When a phosphorus dopant on an oxygen site in quartz (SiO₂) (space group #154) (total magnetization (μB): 1 for q = +4, 0 for q = +3, metastable minimum for q = +4) is calculated with HSE (remark: it has rearranged away from the named sites; one charge is never the lowest (negative U); an unsure charge correction), the configuration coordinate displacement ΔQ for the +4/+3 transition is 13.45 amu^½ Å and the maximum atomic displacement between charge states +4 and +3 is 1.17 Å.
We ran HISS on a carbon interstitial defect in Ge (μ_tot(q = +1) = 1 μB, μ_tot(q = 0) = 0 μB) (remark: the spin is unsure) and found that its configuration coordinate displacement ΔQ for the +1/0 transition is 1.68 amu^½ Å and its maximum atomic displacement between charge states +1 and 0 is 0.13 Å.
When a nitrogen dopant on an oxygen site in beta-Ga₂O₃ (space group #12) (O sublattice position coordinated by 3 Ga atoms, mean separation 1.91 Å, total spin magnetization 1 μB (charge state +2), 0 μB (charge state +1), metastable state of the +1 defect) is calculated with HSE, the configuration coordinate displacement ΔQ for the +2/+1 transition is 4.51 amu^½ Å and the maximum atomic displacement between charge states +2 and +1 is 0.43 Å.
We ran HSE on a ruthenium interstitial defect in GaN (μ_tot(q = +2) = 0 μB, μ_tot(q = +1) = 1 μB) (remark: one charge is never the lowest (negative U)) and found that its configuration coordinate displacement ΔQ for the +2/+1 transition is 2.63 amu^½ Å and its maximum atomic displacement between charge states +2 and +1 is 0.20 Å.
When the complex formed by a vacancy and a chlorine interstitial defect in Si (μ_tot(q = +1) = 0 μB, μ_tot(q = 0) = 1 μB) is calculated with HSE (remark: may be a broken-symmetry spin state), the configuration coordinate displacement ΔQ for the +1/0 transition is 2.91 amu^½ Å and the maximum atomic displacement between charge states +1 and 0 is 0.40 Å.
When Ge on Zr's site in monoclinic ZrO2 (space group P21/c) (net spin 0 μB at charge 0 and 1 μB at charge -1) is calculated with HISS (remark: one charge is never the lowest (negative U)), the configuration coordinate displacement ΔQ for the 0/-1 transition is 4.89 amu^½ Å and the maximum atomic displacement between charge states 0 and -1 is 0.58 Å.
We ran DD-r2SCAN on As on N's site in beta-Si3N4 (space group P63/m) (on the N site with 3 Si neighbours at a mean 1.73 Å, net spin 1 μB at charge +1 and 0 μB at charge 0, in a metastable form at charge 0) (remark: one charge is never the lowest (negative U)) and found that its configuration coordinate displacement ΔQ for the +1/0 transition is 1.04 amu^½ Å and its maximum atomic displacement between charge states +1 and 0 is 0.14 Å.
We ran r²SCAN on a rhodium dopant on a hafnium site in monoclinic HfO₂ (space group #14) (total magnetization (μB): 1 for q = -2, 0 for q = -3, metastable minimum for q = -3) and found that its configuration coordinate displacement ΔQ for the -2/-3 transition is 7.47 amu^½ Å and its maximum atomic displacement between charge states -2 and -3 is 0.95 Å.
We ran HSE on an O-vacancy defect near the Al₂O₃–4H-SiC(0001) interface (0.5 Å into the amorphous Al2O3 from interface 2, the C face, (000-1), of 4H-SiC against Al2O3, at a site bonded to 1 Al + 1 C) (remark: one site in one model; a metastable level; includes a wider rearrangement of the stack; the carrier is trapped on other atoms nearby; not converged with the cell's size; this method missed its lab check; includes rebonding) and found that its configuration coordinate displacement ΔQ for the 0/-1 transition is 13.0 amu^½ Å.
When a silver dopant on a gallium site in monoclinic ZnGaInO₄ (space group #10) (no cation disorder, net spin moment per supercell 1 μB in charge state -1 and 0 μB in charge state -2) is calculated with HISS, the configuration coordinate displacement ΔQ for the -1/-2 transition is 3.39 amu^½ Å and the maximum atomic displacement between charge states -1 and -2 is 0.34 Å.
We ran HSE on an oxygen interstitial defect in 4H-SiC (space group #186) (total magnetization (μB): 1 for q = +1, 0 for q = 0, metastable minimum for q = 0) and found that its configuration coordinate displacement ΔQ for the +1/0 transition is 3.71 amu^½ Å and its maximum atomic displacement between charge states +1 and 0 is 0.46 Å.
We ran r²SCAN on an iridium interstitial defect in alpha-Al₂O₃ (total magnetization (μB): 1 for q = 0, 0 for q = -1, metastable minimum for q = 0) (remark: one charge is never the lowest (negative U)) and found that its configuration coordinate displacement ΔQ for the 0/-1 transition is 5.09 amu^½ Å and its maximum atomic displacement between charge states 0 and -1 is 0.35 Å.